compound & symmetry & functional & result \\
\hline
Pd$_{5}$AuSb & P4/mmm & r2SCAN & mean Bader charge on palladium atoms -0.11 e; mean Bader charge on gold atoms -0.18 e; mean Bader charge on antimony atoms 0.74 e \\
C$_{6}$H$_{14}$O$_{6}$ & P2$_{1}$ & r²SCAN+rVV10 & mean Bader charge on carbon atoms 0.52 e; mean Bader charge on hydrogen atoms 0.30 e; mean Bader charge on oxygen atoms -1.21 e \\